[learned potential, on a structure that it relaxed and DFT didn't] Fe2CrAl (Fm-3m), (110) surface, slab: large: MLIP adsorption energy of N (MLIP-relaxed structure, no DFT relaxation) = -1.45 eV, MLIP adsorption energy of O (MLIP-relaxed structure, no DFT relaxation) = -1.18 eV, nitrogen adsorption energy minus oxygen adsorption energy from a machine-learning force field (MLFF), on an MLFF-optimised structure not optimised by DFT = -0.274 eV